First-principles data

1. hexagonal La2O3 [P-3m1], Zr on La's site next to interstitial O, charge +2, spin 1/2, about C1 symmetry, nucleus: La with 8 O at 2.30 to 2.88 Å, 2.88 Å from the atom with the most spin: DFT-HSE06 (remark: the isotropic part lacks core polarization) A_iso(¹³⁹La) -14.7 MHz, b(¹³⁹La) (A∥ = a_iso + 2b) -1.74 MHz
2. α-aluminium oxide [R-3c], vacancy–La defect pair (V_O–La_Al), charge -1, spin 1/2, about C1 symmetry, nucleus: La with 9 O at 2.21 to 3.03 Å, part of the defect and with the most spin: DD-PBE0 on HSE06 geometries (remark: hardly checked against measurements for such a metal; the orbital term is left out, and may be large; the isotropic part lacks core polarization) A_iso(¹³⁹La) -26.7 MHz, b(¹³⁹La) (A∥ = a_iso + 2b) 26.9 MHz
3. monoclinic zirconium oxide [P21/c], N–La defect pair (N_O–La_Zr), charge +3, spin 1/2, on the O site with 3 Zr at a mean 2.09 Å, about C1 symmetry, nucleus: La with 6 O at 2.21 to 2.43 Å and 1 N at 3.00 Å, part of the defect, 3.0 Å from the atom with the most spin: PBEsol on HSE06 geometries (remark: the isotropic part lacks core polarization) A_iso(¹³⁹La) -3.44 MHz, b(¹³⁹La) (A∥ = a_iso + 2b) 0.40 MHz